Relaxed structures from a DFT study of these cases:
- a parallel bilayer of boron phosphide in Ab Bc stacking; sites lettered from the bottom, anions in capitals
- a parallel bilayer of boron phosphide midway between Ab Bc and Ab Ca stacking; sites lettered from the bottom, anions in capitals
- a parallel bilayer of boron phosphide in Ab Ab stacking; sites lettered from the bottom, anions in capitals
- a parallel bilayer of boron phosphide sliding from Ab Bc to Ab Ca stacking; sites lettered from the bottom, anions in capitals
- a parallel bilayer of boron phosphide with its upper layer shifted 1/6 of the cell's long diagonal from Ab Ab stacking; sites lettered from the bottom, anions in capitals
- a parallel bilayer of boron phosphide with its upper layer shifted 5/12 of the cell's long diagonal from Ab Ab stacking; sites lettered from the bottom, anions in capitals

They can include metastable forms, forms that only their symmetry keeps from distorting, and reference structures, such as a clean host or a free molecule. Many lattices were held, and may come from another functional.

A free-standing sheet (2 B and 2 P atoms), relaxed in r2SCAN+rVV10:
4
Lattice="2.7701 -1.5993 0 2.7701 1.5993 0 0 0 18" pbc="T T F"
P 0 0 6.917
B 1.847 0 6.918
P 0 0 11.083
B 1.847 0 11.082

A free-standing sheet (2 B and 2 P atoms), relaxed in r2SCAN+rVV10 with the layers' lateral shift held:
4
Lattice="2.7701 -1.5993 0 2.7701 1.5993 0 0 0 18" pbc="T T F"
B 1.848 0 7.028
P 5.539 0 7.025
P 0.924 0 10.973
B 2.769 0 10.974

A free-standing sheet (2 B and 2 P atoms), relaxed in r2SCAN+rVV10:
4
Lattice="2.7701 -1.5993 0 2.7701 1.5993 0 0 0 18" pbc="T T F"
P 0 0 7.126
B 1.847 0 7.134
P 1.847 0 10.866
B 3.694 0 10.874

A free-standing sheet (2 B and 2 P atoms), relaxed in r2SCAN+rVV10 with the layers' lateral shift held:
4
Lattice="2.7701 -1.5993 0 2.7701 1.5993 0 0 0 18" pbc="T T F"
P 0 0 7.11
B 1.846 0 7.116
P 2.308 0 10.885
B 4.155 0 10.889

A free-standing sheet (2 B and 2 P atoms), relaxed in r2SCAN+rVV10 with the layers' lateral shift held:
4
Lattice="2.7701 -1.5993 0 2.7701 1.5993 0 0 0 18" pbc="T T F"
P 0 0 7.097
B 1.847 0 7.098
P 2.77 0 10.903
B 4.617 0 10.902

A free-standing sheet (1 B and 1 P atoms), relaxed in r2SCAN+rVV10:
2
Lattice="2.7701 -1.5993 0 2.7701 1.5993 0 0 0 18" pbc="T T F"
P 0 0 9
B 1.847 0 9

A free-standing sheet (1 B and 1 P atoms), relaxed in r2SCAN+rVV10:
2
Lattice="2.7507 -1.5993 0 2.7507 1.5993 0 0 0 14" pbc="T T F"
B 1.835 0 7
P 5.5 0 7

A free-standing sheet (2 B and 2 P atoms), relaxed in rev-vdW-DF2:
4
Lattice="2.7799 -1.605 0 2.7799 1.605 0 0 0 18" pbc="T T F"
P 0 0 6.961
B 1.853 0 6.96
P 0 0 11.039
B 1.853 0 11.04

A free-standing sheet (2 B and 2 P atoms), relaxed in rev-vdW-DF2 with the layers' lateral shift held:
4
Lattice="2.7799 -1.605 0 2.7799 1.605 0 0 0 18" pbc="T T F"
B 1.854 0 7.079
P 5.559 0 7.077
P 0.928 0 10.92
B 2.779 0 10.924

A free-standing sheet (2 B and 2 P atoms), relaxed in rev-vdW-DF2:
4
Lattice="2.7799 -1.605 0 2.7799 1.605 0 0 0 18" pbc="T T F"
P 0 0 7.184
B 1.853 0 7.199
P 1.853 0 10.801
B 3.707 0 10.817

A free-standing sheet (2 B and 2 P atoms), relaxed in rev-vdW-DF2 with the layers' lateral shift held:
4
Lattice="2.7799 -1.605 0 2.7799 1.605 0 0 0 18" pbc="T T F"
P 0 0 7.163
B 1.853 0 7.173
P 2.316 0 10.827
B 4.17 0 10.837

A free-standing sheet (2 B and 2 P atoms), relaxed in rev-vdW-DF2 with the layers' lateral shift held:
4
Lattice="2.7799 -1.605 0 2.7799 1.605 0 0 0 18" pbc="T T F"
P 0 0 7.148
B 1.853 0 7.149
P 2.78 0 10.852
B 4.633 0 10.851

A free-standing sheet (1 B and 1 P atoms), relaxed in rev-vdW-DF2:
2
Lattice="2.7799 -1.605 0 2.7799 1.605 0 0 0 18" pbc="T T F"
P 0 0 9
B 1.853 0 9

A free-standing sheet (2 B and 2 P atoms), relaxed in optB86b-vdW:
4
Lattice="2.7813 -1.6058 0 2.7813 1.6058 0 0 0 18" pbc="T T F"
P 0 0 6.965
B 1.854 0 6.964
P 0 0 11.035
B 1.854 0 11.036

A free-standing sheet (2 B and 2 P atoms), relaxed in optB86b-vdW with the layers' lateral shift held:
4
Lattice="2.7813 -1.6058 0 2.7813 1.6058 0 0 0 18" pbc="T T F"
B 1.855 0 7.083
P 5.562 0 7.08
P 0.928 0 10.917
B 2.78 0 10.921

A free-standing sheet (2 B and 2 P atoms), relaxed in optB86b-vdW:
4
Lattice="2.7813 -1.6058 0 2.7813 1.6058 0 0 0 18" pbc="T T F"
P 0 0 7.186
B 1.854 0 7.201
P 1.854 0 10.798
B 3.708 0 10.814

A free-standing sheet (2 B and 2 P atoms), relaxed in optB86b-vdW with the layers' lateral shift held:
4
Lattice="2.7813 -1.6058 0 2.7813 1.6058 0 0 0 18" pbc="T T F"
P 0 0 7.166
B 1.854 0 7.177
P 2.317 0 10.823
B 4.172 0 10.833

A free-standing sheet (2 B and 2 P atoms), relaxed in optB86b-vdW with the layers' lateral shift held:
4
Lattice="2.7813 -1.6058 0 2.7813 1.6058 0 0 0 18" pbc="T T F"
P 0 0 7.152
B 1.854 0 7.152
P 2.781 0 10.848
B 4.636 0 10.848

A free-standing sheet (1 B and 1 P atoms), relaxed in optB86b-vdW:
2
Lattice="2.7813 -1.6058 0 2.7813 1.6058 0 0 0 18" pbc="T T F"
P 0 0 9
B 1.854 0 9

A free-standing sheet (1 B and 1 P atoms), relaxed in optB86b-vdW:
2
Lattice="2.7618 -1.6058 0 2.7618 1.6058 0 0 0 14" pbc="T T F"
B 1.843 0 7
P 5.522 0 7

A free-standing sheet (2 B and 2 P atoms), relaxed in LDA:
4
Lattice="2.7552 -1.5907 0 2.7552 1.5907 0 0 0 18" pbc="T T F"
P 0 0 6.937
B 1.837 0 6.933
P 0 0 11.063
B 1.837 0 11.067

A free-standing sheet (2 B and 2 P atoms), relaxed in LDA with the layers' lateral shift held:
4
Lattice="2.7552 -1.5907 0 2.7552 1.5907 0 0 0 18" pbc="T T F"
B 1.838 0 7.095
P 5.509 0 7.096
P 0.92 0 10.901
B 2.754 0 10.908

A free-standing sheet (2 B and 2 P atoms), relaxed in LDA:
4
Lattice="2.7552 -1.5907 0 2.7552 1.5907 0 0 0 18" pbc="T T F"
P 0 0 7.226
B 1.837 0 7.239
P 1.837 0 10.757
B 3.674 0 10.779

A free-standing sheet (2 B and 2 P atoms), relaxed in LDA with the layers' lateral shift held:
4
Lattice="2.7552 -1.5907 0 2.7552 1.5907 0 0 0 18" pbc="T T F"
P 0 0 7.202
B 1.836 0 7.209
P 2.296 0 10.787
B 4.133 0 10.802

A free-standing sheet (2 B and 2 P atoms), relaxed in LDA with the layers' lateral shift held:
4
Lattice="2.7552 -1.5907 0 2.7552 1.5907 0 0 0 18" pbc="T T F"
P 0 0 7.181
B 1.837 0 7.177
P 2.755 0 10.819
B 4.592 0 10.823

A free-standing sheet (1 B and 1 P atoms), relaxed in LDA:
2
Lattice="2.7359 -1.5907 0 2.7359 1.5907 0 0 0 14" pbc="T T F"
B 1.826 0 7
P 5.47 0 7

A free-standing sheet (2 B and 2 P atoms), relaxed in r2SCAN+rVV10 with the layers' lateral shift held:
4
Lattice="2.7701 -1.5993 0 2.7701 1.5993 0 0 0 18" pbc="T T F"
P 2.77 -1.599 7.069
B 1.847 -0.001 7.07
P 2.77 0.399 10.931
B 4.617 0.401 10.93
